Simulation summary

* monoclinic HfO2 in P21/c, S on O's site next to interstitial H: HSE06 (remark: S_O–H_i(+7) is lower with its parts further apart; S_O–H_i(+7) may not be converged; a level of S_O–H_i may be missing) metastable trap level E_t − E_v (7+/6+) 1.39 eV, metastable trap depth E_c − E_t (7+/6+) 4.29 eV
* θ-Al2O3 in C2/m, Si on Al's site: PBE0 metastable trap level E_t − E_v (+/0) 6.64 eV, metastable trap level E_t − E_v (0/-) 6.52 eV